DFT results

Task: estimate the r2SCAN+rVV10, for the best-conducting or the mean polarisation result for BaCu$_6$P$_2$ (P4/mmm).
Answer: energy ħω_pl of the lowest plasma resonance (highest-conductivity or mean polarisation) 12.84 eV